Zr4Bi3 (I-43d) was studied in r2SCAN meta-GGA, where its real relative permittivity (n² − k²) at 633 nm equals 2.4 and its optical dielectric constant (imaginary part, 633 nm) equals 16.
Within HSE06 hybrid DFT, the Nb-Ir-Cu-In compound NbIrCuIn (F-43m) is found to have a calculated band gap of 0.74 eV.
Within r2SCAN+rVV10, potassium aluminum sulfide (KAlS4) (P-1) is found to have a calculated smallest direct band-gap energy Eg,dir of 2.19 eV.
Ba2 Cd1 O6 Po1 (Fm-3m) was studied in r2SCAN meta-GGA, where its shortest Po–O bond length equals 2.04 Å, its shortest Cd–O bond length equals 2.23 Å and its shortest Ba–O bond length equals 3.02 Å.
Within r2SCAN+rVV10, rubidium calcium arsenide (RbCaAs) (P4/nmm) is found to have a number of electrons in occupied 4p states per Rb atom of 6.0, a band center ε_4p − E_VBM of occupied Rb states of -11.57 eV, a number of electrons in occupied 4s states per As atom of 1.8, a band center ε_4s − E_VBM of occupied As states of -8.60 eV, a number of electrons in occupied 4p states per As atom of 4.9 and a band center ε_4p − E_VBM of occupied As states of -0.49 eV.
Within r2SCAN+rVV10, Au2 Ba1 Si1 Te4 (I-42m) is found to have a R(450 nm) of 37 %, a R(550 nm) of 40 %, a R(633 nm) of 41 % and a R(650 nm) of 40 %.
Within r2SCAN+rVV10, barium indium antimonide (Ba11InSb9) (Iba2) is found to have a ΔEf of -1.27 eV atom⁻¹.
Within r2SCAN meta-GGA, Hf6VAs2 (P-62m) is found to have an imaginary dielectric function ε2 (interband only) at 0.5 eV of 62, an imaginary dielectric function ε2 (interband only) at 0.75 eV of 52, an imaginary dielectric function ε2 (interband only) at 1 eV of 43, an imaginary dielectric function ε2 (interband only) at 1.25 eV of 37, an imaginary dielectric function ε2 (interband only) at 1.5 eV of 29 and an imaginary dielectric function ε2 (interband only) at 2 eV of 20.
Sc3MgGa2 (P-3m1) was studied in r2SCAN meta-GGA, where its real relative permittivity (n² − k²) at 633 nm equals 0.45 and its optical dielectric constant (imaginary part, 633 nm) equals 26.
Within r2SCAN meta-GGA, double perovskite Pb2MgTeO6 (R-3) is found to have a main component Vzz of the EFG tensor at Te of 0.137 ×10²¹ V/m², an asymmetry parameter of the electric field gradient at Te of 0.00, a main component Vzz of the EFG tensor at O of 9.91 ×10²¹ V/m², an asymmetry parameter of the electric field gradient at O of 0.01, an O NQCC (absolute value) of 6.13 MHz and a highest pure quadrupole resonance frequency of oxygen of 1.84 MHz.
Within r2SCAN+rVV10, bismuth indium sulfide (BiInS3) (Ama2) is found to have a m*_DOS,h of 2.5 mₑ, a Nv at room temperature of 9.9e+19 cm⁻³ and an energy spacing of the two uppermost valence bands of 0.24 eV.
lanthanum cobalt oxide (La4CoO8) (C2/c) was studied in HSE06 hybrid DFT, where its calculated band gap equals 2.66 eV.